Computed values

Formula, Symmetry, System, Functional, Result
ScGa3Al2N6, C222, -, PET-OMAD-S (machine-learned potential), bulk elastic modulus 177 GPa
MnHgTe2, R-3m, parallel spin configuration, GGA-PBEsol, volume per atom 24.7 Å³ per atom
RbMoBr6, R-3m, -, PBEsol+SOC, total magnetic moment per atom 0.12 Bohr magnetons per atom
Hf3Pd2Ni2P4, Pm, -, r²SCAN, mean first-shell distance at the Hf site 2.901 angstrom
CB4Cl6O, R3m, -, GW (G₀W₀@HSE06), theoretical lowest direct band-gap energy E_dir 7.431 eV
SrAsH, R3m, biaxially strained by -0.75% in the (0001) plane, r2SCAN+rVV10, strong-absorption edge at α = 10 × 10⁴ cm⁻¹ 2.123 eV; reflectance R at λ = 589 nm 28.95 %; refractive index at a wavelength of 589 nm 3.263; k at 589 nm 0.444; refractive index at a wavelength of 193 nm 2.024; k at 193 nm 1.925
In3Al2P2N2As, Pm, +1% uniaxial strain along [001], GGA-PBEsol, volume per atom 19.4 Å³ per atom
Ta9Ir, C2/m, +1% [010] uniaxial strain, N12, density of states within about 0.2 eV of the Fermi energy 0.910 states/eV per atom